First-principles data

We ran r²SCAN on monoclinic SrNb(PO4)2 (C2/m) and found that its Nb 4d electron count per atom (filled states) is 2.8, its DOS-weighted average of E − E_VBM over occupied Nb 4d states is -5.10 eV, its P 3p electron count per atom (filled states) is 1.0, its DOS-weighted average of E − E_VBM over occupied P 3p states is -7.83 eV, its O 2p electron count per atom (filled states) is 5.0 and its DOS-weighted average of E − E_VBM over occupied O 2p states is -5.63 eV. When Sc3I7Br (P3m1) is calculated with r2SCAN+rVV10, the Sc 3d electron count per atom (filled states) is 1.7, the occupied Sc 3d band centre relative to EF is -3.67 eV, the I 5p electron count per atom (filled states) is 5.3, the occupied I 5p band centre relative to EF is -3.83 eV, the Br 4p electron count per atom (filled states) is 5.4 and the occupied Br 4p band centre relative to EF is -5.51 eV. When monoclinic BaCrSe2F (P2_1/m) is calculated with r²SCAN, the F 2p electron count per atom (filled states) is 5.6 and the DOS-weighted average of E − E_VBM over occupied F 2p states is -5.67 eV. When monoclinic C2H5Cu2N5O5S (P2_1/c) is calculated with r2SCAN+rVV10, the Cu 3d electron count per atom (filled states) is 9.3, the DOS-weighted average of E − E_VBM over occupied Cu 3d states is -2.27 eV, the C 2p electron count per atom (filled states) is 1.9, the DOS-weighted average of E − E_VBM over occupied C 2p states is -6.69 eV, the O 2p electron count per atom (filled states) is 5.0 and the DOS-weighted average of E − E_VBM over occupied O 2p states is -3.88 eV. We ran r2SCAN+rVV10 on Sn4OS3 (Pmn21) and found that its Sn 5s electron count per atom (filled states) is 1.7, its DOS-weighted average of E − E_VBM over occupied Sn 5s states is -5.91 eV, its Sn 5p electron count per atom (filled states) is 1.5, its DOS-weighted average of E − E_VBM over occupied Sn 5p states is -3.58 eV, its O 2p electron count per atom (filled states) is 5.0 and its DOS-weighted average of E − E_VBM over occupied O 2p states is -4.45 eV. We ran r²SCAN on rhombohedral CaMg2Au2Zn2 (R-3m) and found that its Au 5d electron count per atom (filled states) is 9.8, its occupied Au 5d band centre relative to EF is -5.09 eV, its Zn 3d electron count per atom (filled states) is 10 and its occupied Zn 3d band centre relative to EF is -7.48 eV. When orthorhombic Sr3Ni3Cu (Cmcm) is calculated with r²SCAN, the Ni 3d electron count per atom (filled states) is 9.1, the occupied Ni 3d band centre relative to EF is -1.38 eV, the Cu 3d electron count per atom (filled states) is 9.8 and the occupied Cu 3d band centre relative to EF is -2.78 eV. When Mg4Zn3Sb2O12 (C2/c) is calculated with r²SCAN, the O 2p electron count per atom (filled states) is 5.3 and the DOS-weighted average of E − E_VBM over occupied O 2p states is -2.49 eV.